Compound	Space group	System	Theory	Electron affinity χ [eV]
germanium carbide	No. 187	2D sheet, 1 layer	AM05	2.7
strontium hydride bromide(100) surface	No. 129	6.3 Å film	HSE06@PBE	1.3
Ga2SeS	P-3m1	sheet, 2 layers	vdW-DF2	4.1
GeS2	P42/nmc	sheet, 3 layers	PBE+D3(BJ)	4.5